compound & case & functional & anharmonicity measure σ^A at 300 K without zero-point motion (SCPH, machine-learned potential) \\
\hline
double perovskite La2MgZrO6 & temperature: 300 & PET-OMat, anharmonic (SCPH), on a structure that the potential relaxed and DFT didn't & 0.22 \\